Computed values

Crystal, Space group, System, Method, Result
trigonal VTi5CN5, P3m1, -, vdW-DF2, density of states within about 0.4 eV of the Fermi level 0.531 states/eV per atom
cubic Mo2MgO4, Fd-3m, -, LDA, density of states within about 0.4 eV of the Fermi level 0.473 states/eV per atom
monoclinic Ga6Cd2ZnHf3, C2/m, -, HSE06, density of states within about 0.4 eV of the Fermi level 0.256 states/eV per atom; energy of mixing from HfZnGa2 and HfCdGa2 in the P4/mmm structure 7.390 meV/atom
rock-salt HgSe, Fm-3m, -, r2SCAN, density of states within about 0.4 eV of the Fermi level 0.467 states/eV per atom; highest zone-centre vibration of the computed cell 157.6 cm⁻¹
orthorhombic GaRhWTi, Imm2, -, HSE06, density of states within about 0.4 eV of the Fermi level 0.987 states/eV per atom
orthorhombic In2CoSr, Cmcm, -, r2SCAN+rVV10, density of states within about 0.4 eV of the Fermi level 0.857 states/eV per atom
tetragonal Sn7Pd5, I4mm, -4.5% [100] uniaxial strain, optB88-vdW, density of states within about 0.4 eV of the Fermi level 0.379 states/eV per atom
orthorhombic Co2LuLaSi2, Imma, +1.2% [100] uniaxial strain, r2SCAN+rVV10+SOC, density of states within about 0.4 eV of the Fermi level 0.511 states/eV per atom